HSE06 run on orthorhombic GeSiO4 in P2221 finished: E_form = -2.30 eV atom⁻¹
PBEsol run on tetragonal BaZnCd3 in I4mm finished: E_form = -0.23 eV atom⁻¹